Simulation summary

Pb3MoO6 (space group P-1) (gap: HSE06, wavelength: 193, period: 100, width: 30, height: 150) was studied in Meep, on r2SCAN with the gap of HSE06, where its wire grid's extinction ratio at 193 nm equals 38.3 dB and its wire grid's transmittance at 193 nm equals 27 %.